Crystal & Symmetry & System & Functional & Remark & Result \\
\hline
single interstitial Mg atom in a-WO3 & - & εF = Eg/2, referenced to the VBM & DD-PBE0 on r²SCAN geometries & not checked against measurements; a learned potential made the glass & ground-state charge state 2 e \\
Ge & Fd-3m & Cl interstitial at the 90° Shockley partial dislocation, Burgers vector 1/6⟨112⟩, line along ⟨110⟩, glide plane (111), core structure: glide set, with the single-period reconstruction, one defect per 16.1 Å of line & HSE06 on r²SCAN geometries & not checked against measurements; an electronic state is unsure & most stable charge state at the dislocation core with the Fermi level at mid-gap -1 e; equilibrium charge state q in the bulk for EF = E_VBM + Eg/2 1 e; core-site defect level (+1/-1) above bulk Ev 0.21 eV \\
GaAs & F-43m & substitutional Ge on the As site at the As core of a Lomer dislocation, Burgers vector 1/2⟨110⟩, line along ⟨110⟩, glide plane (001), core structure: 5/7 ring, one defect per 16.0 Å of line & HSE06 on r²SCAN geometries & not checked against measurements; the crystal between the cell's cores is strongly sheared & thermodynamically stable defect charge state at the core, EF at 47% of the band gap above the VBM -1 e; lowest-formation-energy charge state in the bulk crystal, EF − EV = 47% of Eg -1 e \\
Si & Fd-3m & Ar interstitial at the perfect screw (0°) dislocation, Burgers vector 1/2⟨110⟩, line along ⟨110⟩, core structure: glide set, reconstructed with a double period, one defect per 15.4 Å of line & HSE06 on r²SCAN geometries & not checked against measurements & most stable charge state at the dislocation core with the Fermi level at mid-gap 0.00 e; equilibrium charge state q in the bulk for EF = E_VBM + Eg/2 0.00 e; bulk defect level (+2/+1) above Ev 0.14 eV; bulk defect level (+1/0) above Ev 0.29 eV \\
single interstitial Mg atom in a-Nb2O5 & - & εF = Eg/2, referenced to the VBM & r²SCAN & not checked against measurements; a learned potential made the glass & ground-state charge state 2 e \\
SiC & P63mc & substitutional In on the Si site at the C core of the vacancy Frank partial, 4H polytype, b = 1/4[0001], line direction ⟨11-20⟩, fault plane (0001), lowest-energy core found, one defect every 12.3 Å along the line & HSE06 on r²SCAN geometries & not checked against measurements & most stable charge state at the dislocation core with the Fermi level at mid-gap -1 e; equilibrium charge state q in the bulk for EF = E_VBM + Eg/2 -1 e; core-site defect level (+1/0) above bulk Ev 1.11 eV; core-site defect level (0/-1) above bulk Ev 1.53 eV; bulk defect level (0/-1) above Ev 0.36 eV \\
ZnTe & F-43m & Na interstitial at the Te-core 30° Shockley partial dislocation, Burgers vector 1/6⟨112⟩ on the (111) glide plane, line ∥ ⟨110⟩, lowest core energy found, defect spacing 17.3 Å along the line & HSE06 on r²SCAN geometries & not checked against measurements & most stable charge state at the dislocation core with the Fermi level at mid-gap 1 e; equilibrium charge state q in the bulk for EF = E_VBM + Eg/2 1 e \\